Simulation summary

Na2GeO3 [Cmc21]
functional: DFT (r2SCAN)
G-modulus: 30 GPa
Young's modulus E: 78 GPa

ZrSnTe4 [Cmc21]
functional: r²SCAN+rVV10
G-modulus: 17 GPa
Young's modulus E: 41 GPa